Task: estimate the a learned potential (on structures that it relaxed and DFT didn't) result for MgZn2Cl6 in Pmmn (ion: Mg, by: vacancy, directions: 1).
Answer: MLIP migration energy for vacancy-mediated Mg diffusion along the most favorable pathway 0.30 eV